When RuSi4P4 (P1) is calculated with r2SCAN (remark: signs depend on the cell's orientation), the SHG tensor component d31 is -4.18 pm/V, the SHG tensor component d23 is -3.41 pm/V, the SHG tensor component d12 is -2.61 pm/V and the SHG tensor component d16 is -2.38 pm/V.
When CdV₂(P₂O₇)₂ (P1̄) is calculated with r2SCAN+U, the shortest P–O distance is 1.49 Å, the shortest V–O distance is 1.93 Å and the shortest Cd–O distance is 2.33 Å.